| formula | space group | case | method | result |
|---|---|---|---|---|
| Ag₅Al₃ | - | (100)-oriented film, ~9 Å thick ({103} of the parent tetragonal lattice), outermost Ag replaced by Pd | r2SCAN | E_vac − EF 4.5 eV |
| ordered ScSi₀.₇₅Ge₀.₂₅ | Cm, monoclinic | - | r2SCAN | theoretical E_gap 0.0 eV |
| V₄CrMn | P4/mmm, tetragonal | (110) surface plane, 8.1 Å thin film | HSE12s | theoretical E_gap 0.0 eV |
| Y₅Ni₂Sn | Fmmm, orthorhombic | - | AM05 | D(E) averaged from about 0.4 eV below to about 0.4 eV above EF 1.090 states/eV per atom |